| Formula | Symmetry | Case | Functional | Remark | Result |
|---|---|---|---|---|---|
| hydroxylated monoclinic HfO₂ (1̄11) facet with 2.3 terminal OH and 2.3 μ-OH groups per nm² | - | F atom (bonded to H, and to Hf of the surface; donating an H bond to O) of intact adsorbed HF, coverage 0.76 per nm² | r²SCAN on r²SCAN+rVV10 geometries | at best metastable, as a reacted form is lower | Bader charge of F (ground state) -0.79 e; Bader charge of F (with the core hole, counting its charge) -0.02 e; adsorbate's gain of Bader electrons with the core hole (which overstates the charge transfer) 0.22 |
| clean W(110) surface | - | F atom (bonded to Mo, and to 2 W of the surface) of intact adsorbed MoF6, coverage 0.88 per nm² | r²SCAN on r²SCAN+rVV10 geometries | partly dissociated, with a bond stretched by over 18%; at best metastable, as a reacted form is lower | Bader charge of F (ground state) -0.75 e; Bader charge of F (with the core hole, counting its charge) -0.09 e; adsorbate's gain of Bader electrons with the core hole (which overstates the charge transfer) 0.53 |
| Si(100)-(2×1), with one H on each dimer atom | - | F atom (in F4S, which has no bond to the surface; bonded to S; F-S 1.68 Å; one of 2 alike) of reacted SF6 (split into F4S (with no bond to the surface) and 2 × F (on Si)), coverage 0.85 per nm² | r²SCAN on r²SCAN+rVV10 geometries | other products may be lower | Bader charge of F (ground state) -0.67 e; range of the initial-state F 1s shifts over the like atoms (highest less lowest) 0.17 eV |
| Al₂O₃(0001) (α phase, clean surface) | - | F atom (bonded to C, and to Al of the surface) of intact adsorbed CF4, coverage 0.73 per nm² | r²SCAN on r²SCAN+rVV10 geometries | - | Bader charge of F (ground state) -0.69 e; Bader charge of F (with the core hole, counting its charge) 0.03 e; adsorbate's gain of Bader electrons with the core hole (which overstates the charge transfer) 0.08 |
| Ru(0001)-(1×1)-H with H in all fcc hollows | - | F atom (in ClF; bonded to Cl) of reacted ClF3 (split into ClF2 (on Ru) and F (on Ru)), coverage 0.99 per nm² | r²SCAN on r²SCAN+rVV10 geometries | other products may be lower | Bader charge of F (ground state) -0.47 e; Bader charge of F (with the core hole, counting its charge) 0.03 e; adsorbate's gain of Bader electrons with the core hole (which overstates the charge transfer) 0.73 |
| bare (001) surface of C54-TiSi₂ | - | F atom (in C4F3; bonded to C; one of 3 alike) of reacted hexafluorobutadiene (split into C4F3 (on Si and Ti) and 3 × F (on Ti)), coverage 0.64 per nm² | r²SCAN on r²SCAN+rVV10 geometries | the thin slab distorts; the surface is metastable, as it has a lower form; other products may be lower | Bader charge of F (ground state) -0.65 e; Bader charge of F (with the core hole, counting its charge) 0.03 e; adsorbate's gain of Bader electrons with the core hole (which overstates the charge transfer) 0.74; range of the initial-state F 1s shifts over the like atoms (highest less lowest) 0.23 eV |
| added fluorine atom in amorphous Ti₄₂Si₈N₅₀ | - | in one cell, at the most stable site, with nearby atoms Ti 2.10, Ti 2.17, Ti 2.17, Ti 2.46 Å away | r2SCAN | a most stable site has a host atom moved to another place, and a lower one may have been missed; a learned potential made the glass | Bader charge of F -0.82 e; rough partial volume of F -1.7 Å³; largest displacement of a host atom (one of N) 2.09 Å |
| clean (100) surface of TiN | - | F atom (in C4F6; bonded to C; F-C 1.35 Å; one of 2 alike) of reacted octafluorocyclobutane (split into C4F6 (on Ti) and 2 × F (on Ti)), coverage 0.86 per nm² | r²SCAN on r²SCAN+rVV10 geometries | other products may be lower; a charge-transfer final state, so the main line may lie higher | Bader charge of F (with the core hole, counting its charge) -0.01 e; adsorbate's gain of Bader electrons with the core hole (which overstates the charge transfer) 0.74 |
| Al₃Ti | I4/mmm | Fᵢ migration, at the highest saddle for diffusion in three dimensions, F next to 1 Al and 2 Ti | r2SCAN | - | Bader charge of F -1.01 e; Bader volume of F 9.7 Å³ |
| quartz (SiO₂) | P3₂21 | (F(O) + Ge(Si)) complex, charge -1, atom: F with 1 Si at 1.69 Å, part of the defect | r2SCAN | - | Bader charge of F (ground state) -0.89 e |
| ordered Hf₀.₅Zr₀.₅O₂ | Pc | F(O), polar orthorhombic phase, Hf and Zr in alternate (001) planes, charge -1, on the O site with 2 Zr at 2.03 to 2.16 Å and 1 Hf at 2.13 Å, atom: F with 2 Zr at 2.21 to 2.24 Å, 1 Hf at 2.26 Å and 6 O at 2.44 to 2.84 Å, part of the defect | r2SCAN | - | Bader charge of F (ground state) -0.81 e |
| fluorinated hexagonal La2O3(0001), with 15.0 F per nm² | - | surface F atom (bonded to 2 La; 0.1 Å below the surface's top heavy atom; one of 3 alike) | r²SCAN on r²SCAN+rVV10 geometries | one of several forms of this termination; the surface is metastable, as it has a lower form | Bader charge of F (ground state) -0.78 e; range of the initial-state F 1s shifts over the like atoms (highest less lowest) 0.37 eV |